* Hf2Mo2C3 in P-1, neutral C vacancy (next to 3 Hf and 3 Mo), 35-atom cell, from the pure elements: PET-MAD-S 1.6 (machine-learned potential) formation energy 1.76 eV
* Bi₃TaO₇ in No. 20, Ti_Ta defect, 1 out of 4: HSE06 calculated widest gap near the Fermi level 3.107 eV, calculated gap between filled and empty levels 0.000 eV
* infinite-layer CaCuO₂, Sc_Ca defect, 1 out of 8: PET-OMAD-S (machine-learned potential) substitution energy -1.46 eV
* Ir₂RhCo₄Ni in No. 123, neutral V_Ir defect (next to 8 Co and 4 Rh), 32-atom supercell, referenced to the pure elements: r2SCAN (remark: doubtful) formation energy 1.43 eV
* Hf2TiNi4Si4 in Immm, Ag substituting for Ni, 1 in 12: rev-vdW-DF2 (remark: doubtful: it includes the strain energy of another functional's geometry) substitution energy 2.15 eV
* pilsenite (Bi4Te3) in R-3m, Au substituting for Bi (6-fold site), 1 in 16: r2SCAN calculated gap between filled and empty levels 0.000 eV
* Ti2TaNb8 in C2/m, (110) surface, 8.6 Å film: PBEsol density of states within about 0.2 eV of the Fermi level 1.440 states/eV per atom
* AgCoCl₃ in No. 36, atomically thin sheet, 2 layers thick: rVV10 (remark: not the ground state) electron affinity 5.76 eV
* Pt₃Cu₂In in No. 65, (010) slab, 6.0 Å slab: r2SCAN surface energy 1.49 J/m²
* double perovskite Sr2AlTaO6 in Fm-3m, Mo substituting for Al, 1 in 4: PBEsol net spin moment of the cell 3.001 μB, largest spin moment on one atom 1.946 μB
* PdNi₃GeSi in No. 156, Zn_Pd defect, 1 out of 6: rev-vdW-DF2 density of states within about 0.4 eV of the Fermi level 0.486 states/eV per atom
* Ba₄ZnAg₃Pb₄ in No. 44: PBEsol density of states within about 0.4 eV of the Fermi level 0.801 states/eV per atom